- MnFe$_4$Co$_3$ in R-3m, rhombohedral: r2SCAN-L density of states within about 0.4 eV of the Fermi energy 0.589 states/eV per atom, DOS spin polarization near E$_F$ 12.49 %, largest atomic spin magnetic moment 2.998 μ_B
- CrCoP in Pnma, orthorhombic: HLE17 density of states within about 0.4 eV of the Fermi energy 0.546 states/eV per atom, DOS spin polarization near E$_F$ -16.30 %, largest atomic spin magnetic moment 3.320 μ_B
- MoRu$_5$ in P-6m2, hexagonal, W$_{Mo}$ center, 25% W: mBEEF density of states within about 0.4 eV of the Fermi energy 0.870 states/eV per atom
- CuIn2Bi2 in C2/c, neutral In interstitial, 30-atom cell: HLE17 density of states within about 0.4 eV of the Fermi energy 0.413 states/eV per atom
- HfZr$_2$TaSe$_8$ in C2/m, monoclinic, P$_{Se}$ center (site 4 of 4), 1 in 16: rev-vdW-DF2 density of states within about 0.4 eV of the Fermi energy 0.331 states/eV per atom
- Ti2C in I41/amd: optB88-vdW density of states within about 0.4 eV of the Fermi energy 0.547 states/eV per atom
- Nb$_7$Mo$_5$ in Cmmm, orthorhombic, W$_{Mo}$ center (next to 4 Mo and 4 Nb), 1 in 10: BEEF-vdW density of states within about 0.4 eV of the Fermi energy 0.860 states/eV per atom
- InAlNSb in P3m1, trigonal, neutral Vac$_{N}$ center, 36-atom cell: MS-PBEl density of states within about 0.4 eV of the Fermi energy 0.221 states/eV per atom
- Zr$_3$Ti$_3$FeSe$_2$ in P31m, trigonal: mBEEF density of states within about 0.4 eV of the Fermi energy 0.735 states/eV per atom
- Ti$_4$AgC$_3$ in P6$_3$/mmc, hexagonal, B$_{C}$ center (site 2 of 2), 16.7% B: WC density of states within about 0.4 eV of the Fermi energy 0.547 states/eV per atom
- NiRh2O4 in I41/amd, Br substituting for O, 1 in 16: SOGGA density of states within about 0.4 eV of the Fermi energy 0.558 states/eV per atom, DOS spin polarization near E$_F$ -64.37 %, total spin moment m$_s$ of the cell 7.002 μ_B, largest atomic spin magnetic moment 1.261 μ_B
- VPt$_2$Ni in F222, orthorhombic: HISS density of states within about 0.4 eV of the Fermi energy 0.574 states/eV per atom